Formula  Space group  Functional  Remark  Magnetization M [Bohr magnetons per atom]  expt.
MgHf4MoN6  #12  DFT-r2SCAN  -  0.00  -
CsNaMg8Sb2Te6  #164  optB86b-vdW  -  0.00  -
BeReON2H  Pm  r²SCAN+rVV10  -  0.00  -
Hf5Sb3  P63/mcm  DFT-r2SCAN  -  0.00  -
CsNb3O6  Cm  r²SCAN+rVV10  the magnetic order is undecided  0.20  -
In31Bi29O  #1  r²SCAN+rVV10  -  0.00  -
Mn4AlSnBi3  #8  DFT-r2SCAN  -  1.64  -
Pt4Si  #65  DFT-r2SCAN  -  0.00  -
InTi5O4Te2  #123  DFT-r2SCAN  -  0.00  -
NiCr2O4  #74  r²SCAN+U  the magnetic order is undecided  0.00  NiCr2O4 (phase not stated): saturation moment per atom 0.043 μB (saturation magnetisation at low temperature)
Ba5PtTi24O54  #25  DFT-r2SCAN  -  0.00  -
LaO  #156  r²SCAN+rVV10  the magnetic order is undecided  0.04  -
ScZrNbAl3  R3m  DFT-r2SCAN  -  0.00  -
LiBa2B5O10  #11  DFT-r2SCAN  -  0.00  -
KGdI4  P2/m  DFT-HSE06  -  0.00  -
CoHf(BO3)2  #148  DFT-HSE06  the magnetic order is undecided  0.00  -
Ca2Ni2O5  #55  DFT-r2SCAN  -  0.00  -
YBiTe3  R-3  r²SCAN+rVV10  -  0.00  -
CaGa2N2  #166  DFT-r2SCAN  -  0.00  -
Cu15BeB16PSe31  P1  r²SCANh  -  0.00  -
Sr5MgAl2(BO3)6  #148  DFT-r2SCAN  -  0.00  -
Ga2SiTe  #115  r²SCAN+rVV10  -  0.00  -
PdIn3  #63  DFT-r2SCAN  -  0.00  -
MgZnAl2As2Te2  #113  DFT-r2SCAN  -  0.00  -
SiH  #164  HSE06+D3  -  0.00  -
Mg12C15H16I8Br16  #1  DFT-r2SCAN  -  0.00  -
ScSiSb  #129  DFT-r2SCAN  -  0.00  -
CuCoO2 delafossite  -  DFT-r2SCAN  -  0.00  -
In2Hf3N4  #164  DFT-r2SCAN  -  0.00  -
Hf5Os6Ga2  #139  DFT-PBEsol  -  0.00  -
PaCl5  #15  r²SCAN+rVV10  -  0.00  -
KNaLa16Ge8Te9  #156  DFT-r2SCAN  -  0.00  -